{"formula": "gaseous Ge(SH)2", "case": "name: bis(sulfanyl)germanium", "xc": "binary-encounter-Bethe (BEB) theory on G0W0 levels//ωB97X-D3(BJ)", "remark": "not checked against measurements", "energy of the electron-impact ionisation cross-section maximum [eV]": 56}
{"formula": "gaseous SiCl3(OSiH3)", "case": "name: trichloro(siloxy)silane", "xc": "binary-encounter-Bethe (BEB) theory on G0W0 levels//ωB97X-D3(BJ)", "remark": "not checked against measurements", "energy of the electron-impact ionisation cross-section maximum [eV]": 72}
{"formula": "gaseous LiH", "case": "name: lithium hydride", "xc": "binary-encounter-Bethe (BEB) theory on G0W0 levels//ωB97X-D3(BJ)", "remark": "not checked against measurements", "energy of the electron-impact ionisation cross-section maximum [eV]": 36}
{"formula": "gaseous BaH", "case": "name: barium monohydride", "xc": "binary-encounter-Bethe (BEB) theory on G0W0 levels//ωB97X-D3(BJ)", "remark": "not checked against measurements; too low, as an outer core shell is left out", "energy of the electron-impact ionisation cross-section maximum [eV]": 26}
{"formula": "gaseous SnCl(OEt)", "case": "name: chloro(ethoxo)tin", "xc": "binary-encounter-Bethe (BEB) theory on G0W0 levels//ωB97X-D3(BJ)", "remark": "not checked against measurements", "energy of the electron-impact ionisation cross-section maximum [eV]": 70}
{"formula": "gaseous Bi(NH2)", "case": "name: amidobismuth", "xc": "binary-encounter-Bethe (BEB) theory on G0W0 levels//ωB97X-D3(BJ)", "remark": "not checked against measurements", "energy of the electron-impact ionisation cross-section maximum [eV]": 56}
{"formula": "gaseous SiH3(dmae)", "case": "name: (2-dimethylaminoethoxy)silane", "xc": "binary-encounter-Bethe (BEB) theory on G0W0 levels//ωB97X-D3(BJ)", "remark": "not checked against measurements", "energy of the electron-impact ionisation cross-section maximum [eV]": 74}
{"formula": "gaseous InEt", "case": "name: ethylindium", "xc": "binary-encounter-Bethe (BEB) theory on G0W0 levels//ωB97X-D3(BJ)", "remark": "not checked against measurements", "energy of the electron-impact ionisation cross-section maximum [eV]": 68}
{"formula": "gaseous SCl", "case": "name: sulfur monochloride", "xc": "binary-encounter-Bethe (BEB) theory on G0W0 levels//ωB97X-D3(BJ)", "remark": "not checked against measurements", "energy of the electron-impact ionisation cross-section maximum [eV]": 64}
{"formula": "gaseous Ca(OH)2", "case": "name: dihydroxocalcium", "xc": "binary-encounter-Bethe (BEB) theory on G0W0 levels//ωB97X-D3(BJ)", "remark": "not checked against measurements", "energy of the electron-impact ionisation cross-section maximum [eV]": 76}
{"formula": "gaseous Te(NHMe)2", "case": "name: bis(methylamido)tellurium", "xc": "binary-encounter-Bethe (BEB) theory on G0W0 levels//ωB97X-D3(BJ)", "remark": "not checked against measurements", "energy of the electron-impact ionisation cross-section maximum [eV]": 66}
{"formula": "gaseous CF3CF=CH2", "case": "name: 2,3,3,3-tetrafluoropropene", "xc": "binary-encounter-Bethe (BEB) theory on G0W0 levels//ωB97X-D3(BJ)", "remark": "not checked against measurements", "energy of the electron-impact ionisation cross-section maximum [eV]": 106}
{"formula": "gaseous GaF3(PMe3)", "case": "name: trifluoro(trimethylphosphine)gallium", "xc": "binary-encounter-Bethe (BEB) theory on G0W0 levels//ωB97X-D3(BJ)", "remark": "not checked against measurements", "energy of the electron-impact ionisation cross-section maximum [eV]": 89}
{"formula": "gaseous SnH2Et", "case": "name: ethyldihydridotin", "xc": "binary-encounter-Bethe (BEB) theory on G0W0 levels//ωB97X-D3(BJ)", "remark": "not checked against measurements", "energy of the electron-impact ionisation cross-section maximum [eV]": 61}
{"formula": "gaseous CH2Cl", "case": "name: chloromethyl radical", "xc": "binary-encounter-Bethe (BEB) theory on G0W0 levels//ωB97X-D3(BJ)", "remark": "not checked against measurements", "energy of the electron-impact ionisation cross-section maximum [eV]": 70}
{"formula": "gaseous SnO2", "case": "name: tin dioxide", "xc": "binary-encounter-Bethe (BEB) theory on G0W0 levels//ωB97X-D3(BJ)", "remark": "not checked against measurements", "energy of the electron-impact ionisation cross-section maximum [eV]": 78}
{"formula": "gaseous P(SH)3", "case": "name: tris(sulfanyl)phosphine", "xc": "binary-encounter-Bethe (BEB) theory on G0W0 levels//ωB97X-D3(BJ)", "remark": "not checked against measurements", "energy of the electron-impact ionisation cross-section maximum [eV]": 60}
{"formula": "gaseous ZnEt(SiMe3)", "case": "name: ethyl(trimethylsilyl)zinc", "xc": "binary-encounter-Bethe (BEB) theory on G0W0 levels//ωB97X-D3(BJ)", "remark": "not checked against measurements", "energy of the electron-impact ionisation cross-section maximum [eV]": 70}
{"formula": "gaseous SbO(OH)2", "case": "name: dihydroxooxoantimony", "xc": "binary-encounter-Bethe (BEB) theory on G0W0 levels//ωB97X-D3(BJ)", "remark": "not checked against measurements", "energy of the electron-impact ionisation cross-section maximum [eV]": 84}